When O* on Cu(111) (least strongly bound atom of the O adlayer (15.8 nm⁻², 8 per cell), lowest-energy site, other adatoms remaining on the surface) is calculated with rev-vdW-DF2 (remark: magnetic, but relaxed without spin; metastable, as a structure with a displaced host atom lies over 1 eV lower), the height of O above the clean surface's top atoms is 1.26 Å, the distance from O to the nearest Cu is 1.87 Å, the distance from O to the nearest other O of the layer is 2.59 Å and the Bader charge of O is -0.62 e.
We ran PBEsol on HSE06 geometries on the Si vacancy in beta-silicon nitride (charge -3, spin 1/2, about Cs symmetry, nucleus: N with 2 Si at 1.65 to 1.66 Å, with the most spin) and found that its isotropic ¹⁴N hyperfine coupling a is 17.4 MHz, its axial ¹⁴N hyperfine coupling b (A∥ = a + 2b) is 29.6 MHz, its quadrupole coupling eQVzz/h of ¹⁴N is 3.94 MHz and its net spin on the atom (in its Voronoi cell) is 0.607 electrons.
When a N–Ge defect pair (N$_{i}$–Ge$_{Al}$) in aluminum nitride (net charge -2 e) is calculated with r²SCAN (remark: such values missed their lab check), the initial-state N 1s binding-energy shift from the perfect crystal (one atom 0.9 Å from the defect's centre) is -2.09 eV, the initial-state N 1s binding-energy shift from the perfect crystal (mean over 2 atoms 2.1 Å from the defect's centre) is -0.69 eV, the initial-state N 1s binding-energy shift from the perfect crystal (one atom 2.6 Å from the defect's centre) is -3.16 eV, the initial-state N 1s binding-energy shift from the perfect crystal (one atom 2.7 Å from the defect's centre) is 0.40 eV, the initial-state N 1s binding-energy shift from the perfect crystal (mean over 2 atoms 3.1 Å from the defect's centre, the lower in value of 2 sorts there) is -1.57 eV and the initial-state N 1s binding-energy shift from the perfect crystal (one atom 3.1 Å from the defect's centre, the higher in value of 2 sorts there) is -1.09 eV.
We ran PBEsol on randomly placed Ta atoms on Si sites in tantalum disilicide (P6$_2$22, No. 180) (9% of Si sites, equivalent to 5.8 per 100 total lattice sites) and found that its shortest distance from Ta to the nearest Ta is 2.64 Å, its shortest distance from Ta to the nearest Si is 2.55 Å and its shortest distance from Si to the nearest Si is 2.50 Å.
We ran r²SCAN on a free-standing 0.56 nm thick (111) film of PtAl (P213) (8 atomic layers, unlike faces with the top one Pt-terminated and cut 0.87 Å above the next Al layer) (remark: this method missed its lab check on elements' work functions) and found that its work function (mean of the top and bottom faces) is 4.76 eV.
When perovskite-phase SrTiO$_3$ ((110) thin film at a biaxial misfit strain of -1%, Cm symmetry, a ≤ b in pseudocubic notation) is calculated with PBEsol (remark: not checked against measurements; functionals disagree on whether it's polar; its symmetry isn't settled; omits the quantum motion that keeps real SrTiO3 non-polar), the mean polar displacement of Ti along a is 0.039 Å, the mean polar displacement of Ti along b is 0.032 Å and the mean polar displacement of Ti along c is 0.000 Å.
We ran RPBE ΔSCF on r2SCAN+rVV10 geometries on a C atom (bonded to 3 H and Si; one of 3 alike) of intact adsorbed trimethyl(pyrrolidino)silane on bare Ru(0001) slab (coverage 0.99 × 10¹⁴ cm⁻²) (remark: its lab check passed, but had no case like this; the hole is probably overscreened in this small cell; a charge-transfer final state, so the main line may lie higher) and found that its core-level C 1s binding energy (from the Fermi level, calibrated to one measured line) is 285.04 eV.
We ran r2SCAN+rVV10 on a Cl atom (bonded to Ti; one of 4 alike) of gaseous titanium tetrachloride (TiCl4) (free gas-phase molecule) and found that its bond length Cl-Ti is 2.17 Å.
When an In atom (bonded to 5 O at 2.06 to 2.15 Å) in amorphous 1:1:4 indium-gallium-zinc oxide (undefected host, quenched structure no. 4) is calculated with LAK on r2SCAN geometries (remark: such values missed their lab check, which had only other elements; a learned potential made the glass), the quadrupole coupling C_Q of ¹¹⁵In is 199 MHz.
We ran r2SCAN+rVV10 on the reaction Si-N + HF → Si-F + H-N of one molecule with one Si-N bond in a-SiCN:H (21 at.% H, Si$_{46}$N$_{32}$C$_{26}$H$_{28}$) (one representative scissile bond of 1.73 Å making angles of 121° and 122° at N, first shells: 2 N and 2 C around the attacked Si, 3 Si around the leaving N) (remark: this method missed its lab check on reaction energies; the glass is a bond-switching model; this glass's gap and easiest reactions may be those of defects; the attacked bond doesn't fully break) and found that its reaction energy (from the free gas and the empty glass, negative if favourable) is 0.75 eV.
When the reaction N2H4* → 2 NH2* on Ir(111) precovered with 7.8 NH per nm² (1.03 nm² cell) is calculated with harmonic transition-state theory on rev-vdW-DF2 (remark: this method missed its lab check on clean surfaces' barriers; the barrier may be too high, as the path starts above the reactants' lowest state; the layer rearranges into a higher form than its reference, and a lower one may exist), the log10 of the backward rate constant in s⁻¹ (300 °C, per site at unit coverages) is 0.1.
We ran transition-state theory on optB88-vdW//r2SCAN+rVV10 on MoO2Cl2 adsorbed on a full inhibitor layer of pivalic acid (bound by tBuCOOH + OH* → C5H9O2* + H2O; 2.8 per nm²) on amorphous SiO2 with 4.1 OH per nm² (1.45 nm² cell, gas at 10 Pa) (remark: not checked against measurements; one patch of a glass that a learned potential made; the slab has a lower form; with estimated vibrations) and found that its log10 of the equilibrium fractional coverage by the intact molecule, ignoring reactions (400 °C) is -8.2.